formula	space group	case	theory	remark	result
ordered BaSe0.5Te0.5	P4/mmm	(110) surface, thickness t = 10.1 Å	DFT-r2SCAN	-	specific surface energy 0.29 J/m2
wurtzite zinc monoselenide	-	Pt substituting for Zn (Pt_Zn), 1 in every 18 substituted	RS-DDH	-	calculated energy separation between the highest filled and lowest empty states 1.151 eV; total spin moment ms of the cell 2 μB; maximum local spin moment 0.911 μB
Ti2FeIr	P4/mmm	neutral Fe antisite on the Ti site (Fe_Ti), periodic cell with 32 atoms	DFT-r2SCAN	doubtful	electronic density of states near the Fermi level (within about 0.4 eV) 0.552 states/eV per atom; spin polarization P close to the Fermi level 20.91 %; total spin moment ms of the cell 9.832 μB; maximum local spin moment 3.239 μB
aluminium	I4/mmm	-	HSE12	-	electronic density of states near the Fermi level (within about 0.4 eV) 0.327 states/eV per atom